Calculated properties

formula & symmetry & case & functional & remark & result \\
\hline
Sc$_{2}$InAlGaN$_{5}$ & No. 44 & - & r²SCAN & - & orientationally averaged effective hole mass (harmonic average) 0.484 m₀ \\
Ga$_{2}$Al$_{2}$Sb$_{3}$As & No. 42 & - & PBEsol & doubtful: the gap is so narrow that the bands may be inverted & orientationally averaged effective hole mass (harmonic average) 0.103 m₀ \\
Hf2ZrS6 & C2/m & sheet, 2 layers & vdW-DF-cx & - & orientationally averaged effective hole mass (harmonic average) 0.258 m₀ \\
Ag8SO3 & F-43m & - & LDA & - & orientationally averaged effective hole mass (harmonic average) 0.433 m₀ \\
InGaS2 & P-3m1 & sheet, 3 layers & PBE+D3 & - & orientationally averaged effective hole mass (harmonic average) 4.623 m₀ \\
Sc8AlGaN10 & P-1 & - & PBE & - & orientationally averaged effective hole mass (harmonic average) 0.410 m₀; mixing enthalpy with respect to C2/m Sc$_{4}$AlN$_{5}$ and C2/m Sc$_{4}$GaN$_{5}$ 0.321 meV per atom \\
α-quartz SiO$_{2}$ & - & - & PBEsol & doubtful & orientationally averaged effective hole mass (harmonic average) 3.292 m₀ \\
BaPbSr$_{2}$Hf$_{4}$O$_{12}$ & No. 123 & - & SCAN & doubtful & orientationally averaged effective hole mass (harmonic average) 1.413 m₀ \\
Ga$_{2}$Te$_{2}$Se & No. 9 & - & PBE & - & orientationally averaged effective hole mass (harmonic average) 0.367 m₀ \\
Cd$_{8}$Zn$_{4}$Se$_{3}$S$_{5}$Te$_{4}$ & No. 1 & - & r²SCAN & - & orientationally averaged effective hole mass (harmonic average) 0.343 m₀; mixing enthalpy with respect to Cm Cd$_{2}$ZnSe$_{2}$Te and Cm Cd$_{2}$ZnS$_{2}$Te -0.360 meV per atom \\
Cd2ZnCuGe2O8 & Pm & - & PBEsol & - & orientationally averaged effective hole mass (harmonic average) 2.358 m₀; largest local spin magnetic moment μ$_{spin}$ 0.565 Bohr magnetons \\
Li$_{4}$Zn$_{4}$As$_{3}$P & No. 215 & - & LAK & - & orientationally averaged effective hole mass (harmonic average) 0.228 m₀ \\
Mg$_{4}$Si$_{3}$GeN$_{8}$ & No. 1 & - & PBE & - & orientationally averaged effective hole mass (harmonic average) 1.595 m₀; mixing enthalpy with respect to Pna21 MgGeN$_{2}$ and Pna21 MgSiN$_{2}$ 4.205 meV per atom \\
cesium zinc selenide Cs$_{6}$ZnSe$_{4}$ & No. 186 & - & PBE & - & orientationally averaged effective hole mass (harmonic average) 1.728 m₀ \\
NaAgP$_{4}$Bi$_{2}$Se$_{12}$ & No. 1 & - & PBE & doubtful & orientationally averaged effective hole mass (harmonic average) 3.004 m₀ \\
NaLiTaNbO6 & R3 & - & LAK & - & orientationally averaged effective hole mass (harmonic average) 2.586 m₀ \\